Computed values

Si(111) surface with each outermost Si atom capped by one H atom, surface Si atom (bonded to 2 Si, and to F and N of the adsorbate; 0.5 Å above the adsorbate-free surface's top heavy atom) beside reacted NF3 (split into F2N (on Si) and F (on Si)), coverage 0.87 per nm²
functional: r2SCAN+rVV10
remark: other products may be lower
bond length Si-Si: 2.36 Å
bond length Si-F (to the adsorbate): 1.61 Å
bond length Si-N (to the adsorbate): 1.86 Å

O2 interstitial in amorphous In-Zn oxide with a cation ratio of In:Zn = 1:3, at a site beside a void where it rests at charge 0 as a triplet O2 molecule, with O bonded to Zn at 2.23 Å, and O bonded to In at 2.48 Å
functional: r2SCAN meta-GGA
remark: a learned potential made the glass; not checked against measurements, and a related check on crystals missed; one site in one model
transition level below conduction band (0/-1): 0.86 eV

product-complex minimum on the gas-phase potential energy surface for the protolysis Ni(CH2CHCH2)2 + CH3OH → Ni(CH2CHCH2)(CH3O) + CH3CHCH2, singlet
functional: r2SCAN-D4//ωB97X-D3(BJ)
remark: not checked against measurements
enthalpy at 298 K relative to the separated reactants: -25.0 kJ/mol

PH3 adsorbate on a fluorinated m-ZrO2(-111) slab, 18.0 F atoms/nm², coverage 0.75 per nm², intact
functional: r2SCAN+rVV10
remark: the surface is metastable, as it has a lower form; a bond of the surface opens
deformation energy of the surface: 0.39 eV
deformation energy of the adsorbate: 0.09 eV
interaction energy of the deformed adsorbate and surface: -1.13 eV
nonlocal dispersion term of the adsorption energy: -0.20 eV
zero-point energy change on adsorption: 0.09 eV
highest harmonic wavenumber of the adsorbate: 2484 cm-1

clean tungsten (110) surface, reaction MoO2Cl2 → MoO2Cl* + Cl* at a full inhibitor layer of trimethoxy(propyl)silane (bound by Si(nPr)(OMe)3 → SiC5H13O2* + CH2O* + ½ H2; 2.0 per nm²), less one molecule per cell,, 1.48 nm² cell, gas at 10 Pa
functional: transition-state theory on optB88-vdW//r2SCAN+rVV10
remark: not checked against measurements; a higher saddle may lie on the way; from a constrained structure, not a true saddle; the reference layer relaxed to a lower form; with estimated vibrations
log10 of the reverse rate constant in s⁻¹ (400 °C): 10.4
log10 of the reaction probability per collision (400 °C): 0.0

an isolated pair of neutral N and Ar atoms, lowest electronic state found, the interaction energy over the bare nuclei's repulsion
functional: scalar-relativistic r2SCAN
remark: not checked against measurements
screening function (0.35 Å apart): 0.166
screening function (0.4 Å apart): 0.137
screening function (0.45 Å apart): 0.115
screening function (0.5 Å apart): 0.0984
screening function (0.6 Å apart): 0.0727
screening function (0.7 Å apart): 0.0500

one iridium atom on an unsupported, defect-free monolayer of 1H-MoSe2
functional: RPBE on r2SCAN+rVV10 geometries
remark: not checked against measurements
barrier to pass through the sheet from where it lands: 1.48 eV
barrier to pass through the sheet from its deepest site: 1.28 eV

MgF2 surface with (110) orientation, reaction Mg(TMEDA)* + 2 F* → Mg vacancy + MgF2(TMEDA)(g) (TMEDA = tetramethylethylenediamine) at a top Mg atom (originally bonded to 5 F), 1.58 nm² cell
functional: rev-vdW-DF2//r2SCAN+rVV10
remark: not checked against measurements
desorption energy of the etch product: 5.24 eV

gaseous AsFBr2, name: dibromofluoroarsine
functional: ωB97M-V//ωB97X-D3(BJ)
remark: not checked against measurements
adiabatic ionization energy: 10.29 eV
vertical electron affinity: 0.30 eV
adiabatic electron affinity: 1.84 eV
anion vertical detachment energy: 3.91 eV

strontium silver germanide (SrAg2Ge2) [#139], (100) top surface, current in that plane and perpendicular to [010], single crystal with fully diffuse surfaces
functional: r2SCAN + a Boltzmann size-effect model
remark: not checked against measurements; its bulk resistivity comes from a calculation that missed its lab check
thin-film resistivity at 295 K (5 nm thick): 19.1 μΩ cm
thin-film resistivity at 295 K (10 nm thick): 14.5 μΩ cm
thin-film resistivity at 295 K (20 nm thick): 11.9 μΩ cm

gaseous Ni(CO)2(NMe3), name: dicarbonyl(trimethylamine)nickel
functional: ωB97M-V without VV10//ωB97X-D3(BJ)
dipole moment: 5.15 D

tungsten boride (W2B) [#140]
functional: rev-vdW-DF2
highest phonon frequency, without LO-TO splitting: 567 cm-1
zero-point energy: 0.049 eV/atom
vibrational entropy at 298 K per mole of formula units: 78.0 J/(mol K)